First-principles data

compound, space group, case, functional, result
RhSc2Zn, Fm-3m, -, r2SCAN meta-GGA, volume 17 Å³ per atom
LaNiP2Rh (100) surface, P4/nmm, 8.1 Å thick layer, r2SCAN+rVV10, work function 4.0 eV
Ca2CdO3, P-3m1, "N at the O position (next to 3 Ca and 3 Cd), 1 in every 12 substituted", r2SCAN meta-GGA, refractive index at 193 nm 2.112; extinction coefficient at 193 nm 0.873
B2Cr5Ge, I4/mcm, "neutral B vacancy, cell size N_atoms = 32", r2SCAN meta-GGA, density of states within about 0.4 eV of the Fermi level 0.936 states/eV per atom
NiSe2, P-3m1, "sheet, 1 layer", rVV10, electron affinity 5.0 eV
CrS6Sc3, R-3, -, HSE06 hybrid DFT, energy of formation -1.8 eV per atom
Co4Pd3, Immm, -, MACE-MPA-0 (machine-learned potential), volume 13 Å³ per atom
Fe6GaGe, P-6m2, "neutral Ge on the Fe site (site 2 of 2), cell size N_atoms = 24", DFT (PBEsol), density of states within about 0.4 eV of the Fermi level 0.844 states/eV per atom; spin polarisation near the Fermi level -23.84 %; net spin moment of the cell 33.52 μB; largest spin moment on one atom 2.119 μB
CdKSnTe4Tl (001) surface, I222, 12.7 Å thick layer, PET-MAD-S 1.6 (machine-learned potential), surface energy 0.2 J/m²
Mo4Nb3W2, P-3m1, "vanadium at the Mo position (next to 4 Nb and 4 W), 1 in every 16 substituted", PET-OMAD-S (machine-learned potential), substitution energy 0.1 eV
Ag3AlAu4, P4/mmm, "neutral Ag vacancy (site 1 of 2), cell size N_atoms = 32", optB88-vdW, density of states within about 0.4 eV of the Fermi level 0.287 states/eV per atom
CoNi3 (10-10) surface, R-3m, 4.9 Å thick layer, DFT (PBEsol), surface energy 2.8 J/m²
La2Sn2Sr, P4/mbm, "Pb at the Sn position, 1 in every 12 substituted", HSE06 hybrid DFT, substitution energy 0.2 eV
PRuSr (100) surface, P4/nmm, 10.0 Å thick layer, r2SCAN meta-GGA, surface energy 1.2 J/m²
RhSi2, C2/m, "Pt substituting for Rh, 1 in 12", SevenNet-l3i5 (machine-learned potential), substitution energy 0.5 eV
K2RbSb3Sn, Cm, -, HSE06 hybrid DFT, calculated band gap 0.2 eV
Hf2WAl3, R-3m, "Sn substituting for Al, 1 in 12", r2SCAN+D3(BJ), substitution energy 0.9 eV
In2TeMoO8, Cmmm, "(010) surface, 10.4 Å film", r2SCAN meta-GGA, electron affinity 5.4 eV
MnMoV2 (110) surface, F-43m, 10.4 Å thick layer, HSE06 hybrid DFT, calculated band gap 0.0 eV
Al2PSb (11-20) surface, R3m, 6.2 Å thick layer, HSE06 hybrid DFT, calculated band gap 0.6 eV
B3Ca4LiN6, Im-3m, "Ge at the B position, 1 in every 6 substituted", r2SCAN meta-GGA, net spin moment of the cell 1 μB; largest spin moment on one atom 0.209 μB
NbPd12Sb2Zr, I4/mmm, -, PET-MAD-S 1.6 (machine-learned potential), shear modulus (Hill average) 50.44 GPa; Young's modulus (Hill average) 135.3 GPa; highest zone-centre vibration of the computed cell 178.0 cm⁻¹; energy of mixing from ZrPd6Sb and NbPd6Sb in the P4/mmm structure -2.051 meV/atom; Poisson's ratio (Hill average) 0.342; longitudinal speed of sound in a polycrystal 4.362 km/s
CaPd12, P6/mmm, "Co at the Pd position (10-fold site), 1 in every 36 substituted", DFT (PBEsol), substitution energy 0.1 eV
GaHNaP, Cmc21, -, r2SCAN meta-GGA, lattice constant a 3.835 Å; lattice constant b 6.639 Å; lattice constant c 10.70 Å; density 3.041 g/cm³; mean distance to the nearest neighbour 2.000 Å; mean distance from Ga to its nearest neighbour 1.638 Å
Ga3PdSc4, Pmm2, "Ta at the Sc position (next to 7 Ga), 1 in every 16 substituted", r2SCAN+SOC, density of states within about 0.4 eV of the Fermi level 0.699 states/eV per atom
Cu2S3Zr, C2/m, -, r2SCAN+D3(BJ)-ATM, volume 18 Å³ per atom
Hf2SeTe3, Pm, "freestanding sheet, thickness of 3 layers", r2SCAN+D3(BJ), mean distance to the nearest neighbour 2.775 Å; height between the outermost atoms 16.97 Å; mean spacing of the layers 6.702 Å
AsSn3Te2 (110) surface, I4/mmm, 6.1 Å thick layer, HSE06 hybrid DFT, work function 4.6 eV
Cd6S4Se3Zn, R3m, "neutral Se vacancy (site 3 of 3), cell size N_atoms = 42", DFT (PBEsol), calculated widest gap near the Fermi level 0.756 eV; calculated gap between filled and empty levels 0.756 eV
AgS2, P2/c, "neutral S vacancy (site 1 of 2), cell size N_atoms = 24", r2SCAN meta-GGA, mean outward shift of the defect site's first shell of neighbours -0.386 Å; largest shift of a host atom 1.619 Å
MoNb3V8, P3m1, "Ta at the Nb position (next to 4 Nb and 12 V), 1 in every 9 substituted", r2SCAN+D3(BJ)-ATM, substitution energy -0.3 eV
Br2I2Pt, P-1, "neutral Br vacancy (site 2 of 2), 30-atom cell, μi = μi(pure element)", MACE-MPA-0+D3(BJ) (machine-learned potential), defect formation energy 1.4 eV